When MgNiRh2 in P4/mmm, no. 123 is calculated with r2SCAN, the states at the Fermi level per eV per atom of its element (Ni 3d) is 0.58 and the states at the Fermi level per eV per atom of its element (Rh 4d) is 0.65. When Ba3Cu4Al2 in C2/m, no. 12 is calculated with r2SCAN, the states at the Fermi level per eV per atom of its element (Ba 5d) is 0.76, the states at the Fermi level per eV per atom of its element (Cu 3d) is 0.13 and the states at the Fermi level per eV per atom of its element (Al 3p) is 0.89. When Ca2PdAuN in P4/mmm, no. 123 is calculated with r2SCAN, the states at the Fermi level per eV per atom of its element (Ca 3d) is 0.26, the states at the Fermi level per eV per atom of its element (Pd 4d) is 0.32, the states at the Fermi level per eV per atom of its element (Au 5d) is 0.015 and the states at the Fermi level per eV per atom of its element (N 2p) is 0.39. When TiPdZn2 in F-43m, no. 216 is calculated with r2SCAN, the states at the Fermi level per eV per atom of its element (Ti 3d) is 1.35, the states at the Fermi level per eV per atom of its element (Pd 4d) is 0.14 and the states at the Fermi level per eV per atom of its element (Zn 3d) is 0.014. When Ta3Se4S2 in P3m1, no. 156 is calculated with r2SCAN+rVV10, the states at the Fermi level per eV per atom of its element (Ta 5d) is 0.99, the states at the Fermi level per eV per atom of its element (Se 4p) is 0.13 and the states at the Fermi level per eV per atom of its element (S 3p) is 0.15. We ran r2SCAN on Sc4BBr3Cl2 in C2/m, no. 12 and found that its states at the Fermi level per eV per atom of its element (Sc 3d) is 0.97, its states at the Fermi level per eV per atom of its element (B 2p) is 0.050, its states at the Fermi level per eV per atom of its element (Br 4p) is 0.037 and its states at the Fermi level per eV per atom of its element (Cl 3p) is 0.025. When La2Rh4Ga3Ge in P-4m2, no. 115 is calculated with r2SCAN, the states at the Fermi level per eV per atom of its element (Ge 4p) is 0.72. We ran r2SCAN on Cu4GaGe in Cmcm, no. 63 and found that its states at the Fermi level per eV per atom of its element (Cu 3d) is 0.11, its states at the Fermi level per eV per atom of its element (Ga 4s) is 0.075, its states at the Fermi level per eV per atom of its element (Ga 4p) is 0.40, its states at the Fermi level per eV per atom of its element (Ge 4s) is 0.074 and its states at the Fermi level per eV per atom of its element (Ge 4p) is 0.52.